First-principles data

## ordered SrSb<sub>1.5</sub>As<sub>0.5</sub>P in P1
PET-OMat-S (machine-learned potential) results
volume: 29.2 Å³/atom

## Ba<sub>4</sub>Sn in I4/m
DFT-PBEsol results
lowest optical phonon at the zone centre (negative if imaginary): 48.39 cm⁻¹

## Co<sub>8</sub>Ag in I4/mmm
DFT-r2SCAN results
remark: doubtful: it includes the strain energy of another functional's geometry
formation energy: 0.16 eV/atom

## Ti5Ga in Cmmm
MACE-MPA-0 (machine-learned potential) results
shear modulus (Hill average): 31.37 GPa
Young's modulus (Hill average): 86.15 GPa
Poisson's ratio (Hill average): 0.373
longitudinal speed of sound in a polycrystal: 5.501 km/s
transverse speed of sound in a polycrystal: 2.474 km/s
elastic Debye temperature: 325.1 K

## Zr<sub>7</sub>Ni<sub>6</sub> in R-3m
DFT-HSE06 results
calculated band gap: 0.00 eV

## CrCu<sub>2</sub>ZnN in P4/mmm
DFT-r2SCAN results
remark: doubtful
lowest optical phonon at the zone centre (negative if imaginary): 79.42 cm⁻¹

## IrMn in P4/mmm, +1.5% biaxial strain in the (001) plane
HISS results
calculated band gap: 0.00 eV

## cubic perovskite KMnCl<sub>3</sub>, -3% biaxial strain in the (111) plane
DFT-HSE06 results
largest spin moment on one atom: 4.547 μB
energy relative to the unstrained cell: 8.930 meV/atom
mean in-plane stress, positive in tension: -1.930 GPa
experiment: unstrained KMnCl3 (orthorhombic, Pnma): ordered moment 3.78 μB (for Mn, 1.4 K)

## HfTi<sub>2</sub>SnS<sub>8</sub> in P3m1
r2SCAN+D3(BJ) results
hole mass (harmonic mean over directions): 1.023 m_e

## ordered BeHg<sub>0.5</sub>Zn<sub>0.5</sub>S<sub>2</sub> in Cm
DFT-HSE06 results
formation energy: -0.76 eV/atom

## Ag2SiS3 in Cc
DFT-HSE06 results
volume: 21.5 Å³/atom

## SnHfO<sub>4</sub> in Cc
DFT (LDA) results
volume: 28.8 Å³/atom

## TiZrCN in R3m, -2.4% uniaxial strain along [1-100]
PET-OMAD-S (machine-learned potential) results
volume: 10.8 Å³/atom

## ordered NbMn<sub>2</sub>Ge<sub>0.5</sub>Si<sub>0.5</sub> in P4/mmm
DFT-PBEsol results
transverse speed of sound in a polycrystal: 3.438 km/s
elastic Debye temperature: 491.2 K

## Co2Ni3Cu2Al7 in Amm2, -3% biaxial strain in the (010) plane
MS1 results
density of states within about 0.4 eV of the Fermi level: 0.337 states/eV per atom

## In<sub>2</sub>Ga<sub>2</sub>GeO<sub>8</sub> in C2/m, -2% biaxial strain in the (001) plane
DFT-r2SCAN results
longest distance from Ga to its first shell of neighbours: 1.873 Å
strain normal to the (001) plane: 1.712 %

## ordered Hf<sub>2</sub>In<sub>0.5</sub>Ga<sub>0.5</sub> in Cmmm, +2.4% uniaxial strain along [010], other dimensions held
DFT-PBEsol results
density of states within about 0.2 eV of the Fermi level: 0.424 states/eV per atom
energy relative to the unstrained cell: 4.530 meV/atom
uniaxial stress, positive in tension: 2.978 GPa

## Ru4Co2PdNi in Amm2
DFT-PBEsol results
volume: 12.4 Å³/atom

## CsBe<sub>4</sub>As<sub>3</sub> in P4/mmm, on the lattice of CsBe4P3
revTPSS results
calculated band gap: 0.17 eV

## SrNiS<sub>2</sub>O in Cmcm
rMS-RPBEl results
remark: doubtful: it includes the strain energy of another functional's geometry
formation energy: -1.01 eV/atom

## C<sub>7</sub>H<sub>4</sub>BrNO in P2<sub>1</sub>
GW (G₀W₀@PBEsol) results
calculated smallest direct gap: 5.035 eV

## AgCuPS<sub>4</sub> in I-4, +0.75% biaxial strain in the (001) plane
DFT-r2SCAN results
lattice constant a: 5.965 Å
lattice constant c: 8.509 Å
density: 3.627 g/cm³
mean distance to the nearest neighbour: 2.147 Å
shortest distance from P to its first shell of neighbours: 2.046 Å
longest distance from P to its first shell of neighbours: 2.046 Å

## BaTaSbO<sub>6</sub> in P312
MS2 results
formation energy: -2.47 eV/atom

## HfWCSi in R3m, at 10 GPa
DFT-PBEsol results
volume: 13.4 Å³/atom

## ordered Al<sub>0.5</sub>In<sub>0.5</sub>SiS<sub>3</sub> in P312
HSE06+D3 results
lattice constant a: 6.049 Å
lattice constant c: 6.639 Å
density: 3.080 g/cm³
mean distance to the nearest neighbour: 2.215 Å

## La<sub>2</sub>CuAu<sub>3</sub>Sn<sub>4</sub> in P-4m2
DFT-PBEsol results
volume: 23.2 Å³/atom

## MgAuBi in P6<sub>3</sub>/mmc
DFT-PBEsol results
density of states within about 0.2 eV of the Fermi level: 0.442 states/eV per atom
elastic constant C11: 53.41 GPa
elastic constant C12: 143.8 GPa
elastic constant C13: 37.36 GPa
elastic constant C33: 135.9 GPa
elastic constant C44: 2.09 GPa

## GeS<sub>2</sub> in P3<sub>1</sub>21
DD-PBE0 results
calculated smallest direct gap: 3.009 eV

## C<sub>4</sub>I<sub>2</sub>F<sub>6</sub>Te in C2/c
HSE06+D3(BJ) results
calculated band gap: 3.06 eV

## MnCu<sub>2</sub>Ga in F-43m
DFT-PBEsol results
volume: 12.4 Å³/atom

## AlGaS<sub>2</sub>Se in Cmc2<sub>1</sub>
rev-vdW-DF2 results
volume: 20.8 Å³/atom

## Sc<sub>3</sub>RhCu<sub>2</sub>Ge<sub>3</sub> in Amm2
SevenNet-l3i5 (machine-learned potential) results
volume: 16.6 Å³/atom